DFT results

Y4Sb3O(110) surface [P4/nmm] was studied in PBEsol, where its E_vac − E_F equals 3.2 eV. The (015) surface of Ac3Cu4Si4 [Immm] was studied in r²SCAN, where its E_vac − E_F equals 3.6 eV. Th3Pt4(3-2-12) surface [R-3] was studied in r²SCAN, where its E_vac − E_F equals 3.4 eV. Within r²SCAN, the (130) surface of ScTi5N4 [Pmmm] is found to have an E_vac − E_F of 3.1 eV. Within r²SCAN, the (0001) surface of ScTi6C3O6 [P-31m] is found to have an E_vac − E_F of 2.2 eV. ThNiCu2(10-14) surface [R-3m] (no spin) was studied in r²SCAN, where its E_vac − E_F equals 3.3 eV. Within r²SCAN, KCuAu4(100) surface [Cmmm] is found to have an E_vac − E_F of 4.1 eV. Within r²SCAN, the (010) surface of Ni4B3 [P21/c] (no spin) is found to have an E_vac − E_F of 5.1 eV.